Computed values

InFeTa₂O₈ (Cm) / PBEsol+DMFT / maximum long-time d-shell magnetic moment in the paramagnetic phase: 4.729 μ_B / largest instantaneous d-shell moment m_inst: 4.755 μ_B
Sr₂MgIr₄Ge₃ (P4̄m2), Zn replacing Mg (Zn_{Mg}), 1 in 4 / hybrid DFT (HSE06) / N(E) within ~0.4 eV of EF: 0.294 states/eV per atom
WMo₂Cr (110) surface (P4/mmm), 4.3 Å film / DFT (r2SCAN) / γ_surf: 3.02 J m-2
LaBiO₄ (001) surface (C2/c), 8.3 Å film / HSE12 / conduction band minimum below the vacuum level: 4.27 eV